formula	space group	system	method	remark	result
FePd6Pt	P4/mmm	-	DFT (PBEsol)	-	electronic density of states near the Fermi level (within about 0.2 eV) 1.227 states/eV per atom; spin polarization near E_F -18.28 %; highest spin moment of any atom 3.255 Bohr magnetons; magnetocrystalline anisotropy K per atom (K > 0 for an easy axis) 0.059 meV/atom; MCA energy density (+ easy axis, − easy plane) 0.663 MJ/m³; atomic orbital magnetic moment (most magnetic element) 0.040 Bohr magnetons
Ag2SnGeSi2P6	P1, no. 1	P1 order with 57% unlike pairs	HSE06 hybrid DFT	-	computed band gap E_g 0.43 eV
Pd2Cu13	P-1, no. 2	-1.5% biaxial strain in the (001) plane	MEAM (force field)	-	cell volume per atom 11.8 A^3/atom
NbNi3	R-3m, no. 166	-	DFT (PBEsol)	-	electronic density of states near the Fermi level (within about 0.4 eV) 0.844 states/eV per atom; relative total energy (P21/m phase taken as zero) 40.36 meV/atom
In3Ga4Sb3As4	R3m	at 6 GPa	r2SCAN meta-GGA	-	volume change -8.400 %
CrCoNi2	C222, no. 21	on the lattice of CrRhNi2	DFT (PBEsol)	-	computed band gap E_g 0.00 eV
Cd5ZnS3Se3	P3m1, no. 156	-	r2SCAN meta-GGA	-	cell length a 4.183 Å; unit-cell parameter c 20.70 Å; crystal density 5.085 g/cm3; average nearest-neighbor distance 2.537 Å; shortest bond length from Zn to its first coordination sphere 2.452 Å; longest Zn bond length in the first coordination shell 2.490 Å
Ca2Ir4ZnPb3	P-4m2	-	HSE06 hybrid DFT	-	ΔE_f -0.15 eV/atom
CrV3P4	Pm, no. 6	-	HISS	-	electronic density of states near the Fermi level (within about 0.2 eV) 0.364 states/eV per atom
argyrodite Li6PO5Br	-	+0.5% biaxial strain in the (001) plane	r2SCAN meta-GGA	doubtful	harmonic mean of the directional hole effective masses 2.730 m_0
Ti2NbTe4	C2/m, no. 12	+2.25% biaxial strain in the (001) plane	r2SCAN meta-GGA	-	electronic density of states near the Fermi level (within about 0.2 eV) 0.611 states/eV per atom; spin polarization near E_F 36.70 %; highest spin moment of any atom 0.791 Bohr magnetons
VMnFeMg	P-43m, no. 215	-	PET-OMat-S (machine-learned potential)	-	cell volume per atom 13.7 A^3/atom